DFT results

When N on the O site near the a-SiO₂/a-InGaZnO₄ heterointerface (interface model 2) (distance from interface 1 into the amorphous InGaZnO₄: 1.5 Å) is calculated with HISS (remark: one site in one model; a metastable level in HSE06; the defect moves or rebonds away from this site; an unsure charge correction; the same calculation in HSE06 missed its lab check), the transition level above valence band of amorphous InGaZnO4 (+3/+2) is 2.52 eV.